Calculated properties

| compound | system | functional | remark | result |
|---|---|---|---|---|
| restructured fluorinated hexagonal La2O3(0001) bearing F, with 3.3 HF nm⁻² adsorbed | surface area of 1.20 nm² per cell | r²SCAN+rVV10 | a rebuilt layer, which a real surface needn't reach | ⟨q_Bader⟩, added H, CN_O = 1 0.56 e; ⟨d(H–O)⟩ for added H bonded to 1 O 0.964 Å |
| initially bare 4H-SiC(11-20), after adsorbing 0.9 HF per nm² | 1.07 nm² cell | r²SCAN+rVV10 | - | ⟨q_Bader⟩, added F, CN_Si = 1 -0.89 e; ⟨d(F–Si)⟩ for added F bonded to 1 Si 1.594 Å |
| OH-terminated Si(111) (one OH per top Si) with 7.8 OH per nm² replaced by Cl | surface area of 1.15 nm² per cell | r²SCAN+rVV10 | - | ⟨q_Bader⟩, added Cl, CN_Si = 1 -0.75 e; ⟨d(Cl–Si)⟩ for added Cl bonded to 1 Si 2.062 Å |
| HF-covered Ge(110):H (one H atop each top-layer Ge atom, 4.4 adsorbed HF per nm²) | surface area of 1.36 nm² per cell | r²SCAN+rVV10 | a rebuilt layer, which a real surface needn't reach | ⟨q_Bader⟩, added H, CN_Ge = 1 -0.30 e; ⟨d(H–Ge)⟩ for added H bonded to 1 Ge 1.528 Å |